Simulation summary

In1 Mn1 Pd6 [P4/mmm]; DFT (PBEsol); near-Fermi-level density of states (DOS, window half-width ≈ 0.4 eV) 0.850 states/eV per atom; spin polarisation of the electronic states near the Fermi level 7.57 %; largest local spin magnetic moment μ_spin 3.816 Bohr magnetons
As2 Bi4 La3 Te2 Y5 [Cm]; HSEsol (remark: doubtful: it includes the strain energy of another functional's geometry); ΔE_mix vs. P2/m La4Bi2AsTe and P2/m Y4Bi2AsTe 23.86 meV/atom
Au1 C3 Ta4 [P6_3/mmc]; DFT (PBEsol); bulk elastic modulus 278 GPa
Bi2 Ca1 Cu1 [P4/nmm]; DFT (r2SCAN) (remark: doubtful); near-Fermi-level density of states (DOS, window half-width ≈ 0.4 eV) 0.422 states/eV per atom